amorphous SiO$_{2}$ with 4.1 OH groups/nm², C atom (in a molecule with no bond to the surface; bonded to 3 H and C) of intact adsorbed BuSH, coverage 0.69 per nm² by r2SCAN+rVV10 (remark: one small patch, and a learned potential made the glass; the surface is metastable, as it has a lower form) => d_C-H 1.09 Å, C-C bond distance 1.52 Å, height h above the top non-H atom of the adsorbate-free slab -1.6 Å
a 3-atom Mo cluster on bare α-Al2O3(0001), unreacted with the surface by DFT-PBEsol (remark: the same calculation in r2SCAN+rVV10 missed its lab check; the flat form isn't level) => energy of the heaped or upright form less the flat-lying form 0.26 eV